With PBEsol, we obtain for ZrScN (space group #156) a mean ρ0 × λ over crystal directions of 20.73 10⁻¹⁶ Ω m², a basal-plane ρλ of 18.66 10⁻¹⁶ Ω m², a ρλ along the c-axis of 26.63 10⁻¹⁶ Ω m² and a Hill-averaged Poisson ratio of 0.353.
Calculations on VPdS2 (space group P-6m2) with PBEsol yield a mean ρ0 × λ over crystal directions of 17.21 10⁻¹⁶ Ω m², a basal-plane ρλ of 15.28 10⁻¹⁶ Ω m², a ρλ along the c-axis of 23.04 10⁻¹⁶ Ω m², a Hill-averaged Poisson ratio of 0.300, a polycrystalline P-wave velocity of 5.929 km s⁻¹ and an isotropic aggregate VS of 3.168 km s⁻¹.
Calculations on GaZnTi2 (space group #123) with PBEsol yield a mean ρ0 × λ over crystal directions of 10.08 10⁻¹⁶ Ω m², a basal-plane ρλ of 8.138 10⁻¹⁶ Ω m², a ρλ along the c-axis of 19.24 10⁻¹⁶ Ω m², a Hill-averaged Poisson ratio of 0.289, a polycrystalline P-wave velocity of 5.694 km s⁻¹ and an isotropic aggregate VS of 3.100 km s⁻¹.
Calculations on AuYSi (space group #187) with r2SCAN (remark: doubtful: it relaxed to a cell whose proportions differ from the given one's by over 8%) yield a mean ρ0 × λ over crystal directions of 15.12 10⁻¹⁶ Ω m², a basal-plane ρλ of 16.09 10⁻¹⁶ Ω m², a ρλ along the c-axis of 13.49 10⁻¹⁶ Ω m², a Hill-averaged Poisson ratio of 0.294, a polycrystalline P-wave velocity of 4.532 km s⁻¹ and an isotropic aggregate VS of 2.448 km s⁻¹.